Computed values

Pd3Se2 (R32), (10-11)-oriented surface, slab: large by the study of adsorption in BEEF-vdW (on RPBE's structures) → BEEF-vdW ensemble uncertainty in the C adsorption energy 0.25 eV, BEEF-vdW ensemble standard deviation of the CH3 adsorption energy 0.19 eV, standard deviation of E_ads(C) − E_ads(CH3) over the BEEF-vdW ensemble 0.22 eV
Ni6Ag3Cd2In13 (P3m1), (0001)-oriented surface, slab: large by the study of adsorption in BEEF-vdW (on RPBE's structures) → BEEF-vdW ensemble uncertainty in the C adsorption energy 0.30 eV, BEEF-vdW ensemble standard deviation of the CH3 adsorption energy 0.12 eV, standard deviation of E_ads(C) − E_ads(CH3) over the BEEF-vdW ensemble 0.24 eV
Sc2CoGe6 (Cmce), (001) surface by the study of adsorption in BEEF-vdW (on RPBE's structures) → BEEF-vdW ensemble uncertainty in the C adsorption energy 0.23 eV, BEEF-vdW ensemble standard deviation of the CH3 adsorption energy 0.15 eV, standard deviation of E_ads(C) − E_ads(CH3) over the BEEF-vdW ensemble 0.19 eV
D022 VPt3 (I4/mmm), (112)-oriented surface, slab: large by the study of adsorption in BEEF-vdW (on RPBE's structures) → BEEF-vdW ensemble uncertainty in the C adsorption energy 0.36 eV, BEEF-vdW ensemble uncertainty in the O adsorption energy 0.22 eV, BEEF-vdW error estimate for the adsorption energy of carbon relative to that of oxygen 0.39 eV